Calculated properties

| Compound | Space group | Method | Remark | Mixing energy relative to BaBiO$_3$ and BaPbO$_3$ in the C2/m structure [meV/atom] |
|---|---|---|---|---|
| Ba$_2$BiPbO$_6$ | No. 12 | revPBE | doubtful: it includes the strain energy of another functional's geometry | -5.321 |